First-principles data

r2SCAN+rVV10 run on monoclinic GaTeI7 (Pc, #7) finished: electron occupation of the 4s subshell per gallium atom = 1.1, band center ε_4s − E_VBM of occupied Ga states = -6.94 eV, electron occupation of the 4p subshell per gallium atom = 1.8, electron occupation of the 5s subshell per tellurium atom = 1.9, band center ε_5s − E_VBM of occupied Te states = -11.66 eV, electron occupation of the 5p subshell per tellurium atom = 3.3
r2SCAN run on tetragonal Rb4TlF5 (I4, #79) finished: electron occupation of the 2p subshell per fluorine atom = 5.8, band center ε_2p − E_VBM of occupied F states = -1.89 eV
r2SCAN+rVV10 run on tetragonal SrCuBi2 (P4/nmm, #129) finished: electron occupation of the 3d subshell per copper atom = 9.8, centroid of the occupied Cu 3d PDOS (E_F = 0) = -2.95 eV, electron occupation of the 6s subshell per bismuth atom = 1.8, centroid of the occupied Bi 6s PDOS (E_F = 0) = -10.80 eV, electron occupation of the 6p subshell per bismuth atom = 3.9, centroid of the occupied Bi 6p PDOS (E_F = 0) = -2.30 eV
r2SCAN run on monoclinic La3Zn3Ga8 (C2/m, #12) finished: electron occupation of the 5d subshell per lanthanum atom = 2.4, centroid of the occupied La 5d PDOS (E_F = 0) = -2.45 eV, electron occupation of the 4f subshell per lanthanum atom = 0.2, centroid of the occupied La 4f PDOS (E_F = 0) = -1.65 eV, electron occupation of the 3d subshell per zinc atom = 9.9, centroid of the occupied Zn 3d PDOS (E_F = 0) = -7.52 eV
r2SCAN run on orthorhombic Ti2TaAl3 (Cmmm, #65) finished: electron occupation of the 3d subshell per titanium atom = 3.0, centroid of the occupied Ti 3d PDOS (E_F = 0) = -1.50 eV, electron occupation of the 5d subshell per tantalum atom = 4.2, centroid of the occupied Ta 5d PDOS (E_F = 0) = -2.11 eV, electron occupation of the 3p subshell per aluminum atom = 2.4, centroid of the occupied Al 3p PDOS (E_F = 0) = -3.24 eV
r2SCAN+U run on BaCuSi2O6 (I41/acd) finished: electron occupation of the 2p subshell per oxygen atom = 5.2, band center ε_2p − E_VBM of occupied O states = -2.98 eV
r2SCAN+rVV10 run on monoclinic AuSn4Sb2 (C2/m, #12) finished: electron occupation of the 5s subshell per antimony atom = 1.6, centroid of the occupied Sb 5s PDOS (E_F = 0) = -9.54 eV, electron occupation of the 5p subshell per antimony atom = 3.3, centroid of the occupied Sb 5p PDOS (E_F = 0) = -3.22 eV
r2SCAN run on hexagonal U2PtAl3 (P6_3/mmc, #194) finished: electron occupation of the 3p subshell per aluminum atom = 1.9, centroid of the occupied Al 3p PDOS (E_F = 0) = -3.15 eV
r2SCAN run on tetragonal LaNi2SnSb (P4/nmm, #129) finished: electron occupation of the 5d subshell per lanthanum atom = 2.3, centroid of the occupied La 5d PDOS (E_F = 0) = -2.55 eV, electron occupation of the 4f subshell per lanthanum atom = 0.2, centroid of the occupied La 4f PDOS (E_F = 0) = -1.70 eV, electron occupation of the 3d subshell per nickel atom = 9.0, centroid of the occupied Ni 3d PDOS (E_F = 0) = -1.80 eV
r2SCAN+U run on monoclinic ScInCrF6 (C2, #5) finished: electron occupation of the 3d subshell per scandium atom = 1.0, band center ε_3d − E_VBM of occupied Sc states = -6.35 eV, electron occupation of the 5s subshell per indium atom = 1.9, band center ε_5s − E_VBM of occupied In states = -2.22 eV, electron occupation of the 5p subshell per indium atom = 0.3, band center ε_5p − E_VBM of occupied In states = -5.68 eV
r2SCAN run on tetragonal Sr2Rh3ZnSn4 (P-4m2, #115) finished: electron occupation of the 4d subshell per rhodium atom = 8.6, centroid of the occupied Rh 4d PDOS (E_F = 0) = -2.20 eV, electron occupation of the 3d subshell per zinc atom = 10, centroid of the occupied Zn 3d PDOS (E_F = 0) = -7.65 eV, electron occupation of the 5s subshell per tin atom = 1.5, centroid of the occupied Sn 5s PDOS (E_F = 0) = -7.72 eV
r2SCAN+U run on cubic Cs2PuI6 (Fm-3m, #225) finished: electron occupation of the 5p subshell per cesium atom = 6.0, band center ε_5p − E_VBM of occupied Cs states = -7.53 eV, electron occupation of the 6d subshell per plutonium atom = 2.5, electron occupation of the 5f subshell per plutonium atom = 5.0, band center ε_5f − E_VBM of occupied Pu states = -1.91 eV, electron occupation of the 5p subshell per iodine atom = 5.3
r2SCAN run on orthorhombic La3CuGa2 (Pnma, #62) finished: electron occupation of the 5d subshell per lanthanum atom = 2.1, centroid of the occupied La 5d PDOS (E_F = 0) = -1.56 eV, electron occupation of the 4f subshell per lanthanum atom = 0.1, centroid of the occupied La 4f PDOS (E_F = 0) = -1.05 eV, electron occupation of the 3d subshell per copper atom = 9.6, centroid of the occupied Cu 3d PDOS (E_F = 0) = -3.27 eV
r2SCAN run on tetragonal CoNi6Pd (P4/mmm, #123) finished: electron occupation of the 3d subshell per cobalt atom = 7.7, centroid of the occupied Co 3d PDOS (E_F = 0) = -3.27 eV, electron occupation of the 3d subshell per nickel atom = 8.8, centroid of the occupied Ni 3d PDOS (E_F = 0) = -2.32 eV, electron occupation of the 4d subshell per palladium atom = 9.3, centroid of the occupied Pd 4d PDOS (E_F = 0) = -3.67 eV
r2SCAN run on tetragonal UZr4N5 (I4/m, #87) finished: electron occupation of the 6d subshell per uranium atom = 2.1, centroid of the occupied U 6d PDOS (E_F = 0) = -4.90 eV, electron occupation of the 5f subshell per uranium atom = 2.9, centroid of the occupied U 5f PDOS (E_F = 0) = -1.64 eV, electron occupation of the 4d subshell per zirconium atom = 2.5, centroid of the occupied Zr 4d PDOS (E_F = 0) = -3.71 eV
r2SCAN run on orthorhombic LaNi5P2 (Immm, #71) finished: electron occupation of the 3p subshell per phosphorus atom = 3.8, centroid of the occupied P 3p PDOS (E_F = 0) = -5.25 eV